First-principles data

HSEsol run on ordered Ba1.5Ca0.5Mg [#123] finished: electronic density of states near the Fermi level (within about 0.4 eV) = 0.940 states/eV per atom